Computed values

Calculations on a w-Al0.67Sc0.33N(0001) capacitor (Pt(111) electrodes, shorted, V = 0) (8 cation planes thick, ordered alloy with zigzag chains of the rarer cation, fcc Pt strained to fit the film, abrupt single-domain model, with W in place of the metal of the electrode's first plane at its top interface) with TASK on r2SCAN+rVV10 geometries (remark: not checked against measurements; an electrode reconstructed) yield a difference in average electron barrier height of the two interfaces (polarization up minus down) of 0.24 eV. Calculations on a w-AlN(0001) capacitor (Pt(111) electrodes, shorted, V = 0) (8 cation planes thick, fcc Pt strained to fit the film, abrupt single-domain model, with 1 N added for each outermost cation at its top interface) with LDA on r2SCAN+rVV10 geometries (remark: not checked against measurements; an electrode reconstructed) yield a difference in average electron barrier height of the two interfaces (polarization up minus down) of -0.82 eV and an energy difference between the two polarisation directions (upward minus downward) of -1.12 J m⁻². With RPBE on r2SCAN+rVV10 geometries, we obtain for a short-circuited Ru(0001)/ZrO2(111)/Ru(0001) capacitor with a polar Pca2_1 film (6 cation planes thick, hcp Ru strained to fit the film, abrupt single-domain model, polarization counted from cubic fluorite, with 1/2 O added for each outermost cation at its top interface) (remark: not checked against measurements) a difference in average electron barrier height of the two interfaces (polarization up minus down) of -0.04 eV and an energy difference between the two polarisation directions (upward minus downward) of -0.50 J m⁻². With TASK on r2SCAN+rVV10 geometries, we obtain for a short-circuited W(110)/Hf0.5Zr0.5O2(001)/W(110) capacitor with a polar Pca2_1 film (thickness 8 cation planes, ordered alloy, bcc W electrodes strained onto the film, abrupt single-domain, P with respect to cubic fluorite, top interface with its first electrode layer replaced by Ti) (remark: not checked against measurements; a band edge is near the Fermi level in r2SCAN+rVV10, so carriers may spill into the film; electrons in the film probably pin an interface's barrier) a difference in average electron barrier height of the two interfaces (polarization up minus down) of -0.95 eV.